Simulation summary

compound & case & theory & remark & result \\
\hline
α-cristobalite SiO2(101) with 4.9 single silanols per nm² & Cl atom (bonded to Mo; one of 4 alike) of intact adsorbed MoOCl4, coverage 0.61 per nm² & PBEsol ΔSCF on r2SCAN+rVV10 geometries & its lab check passed, but had no case like this & core-level Cl 2p3/2 binding energy (from the vacuum level of the adsorbate-free surface, calibrated to one measured line) 204.72 eV \\
bare (100)-oriented silicon surface with asymmetric dimers in a primitive (2×2) pattern & Cl atom (in Cl5Si2; bonded to Si; Cl-Si 2.09 Å) of reacted Si2Cl6 (split into Cl5Si2 (on Si) and Cl (on Si)), 0.85 nm⁻² coverage & PBEsol ΔSCF on r2SCAN+rVV10 geometries & its lab check passed, but had no case like this; other products may be lower & core-level Cl 2p3/2 binding energy (from the vacuum level of the adsorbate-free surface, calibrated to one measured line) 205.07 eV \\
pristine Ru(0001) & Cl atom (bonded to Al, and to Ru of the surface; one of 2 alike) of intact adsorbed AlCl3, 0.99 nm⁻² coverage & PBEsol ΔSCF on r2SCAN+rVV10 geometries & its lab check passed, but had no case like this; at best metastable, as a reacted form is lower & core-level Cl 2p3/2 binding energy (from the Fermi level, calibrated to one measured line) 198.65 eV \\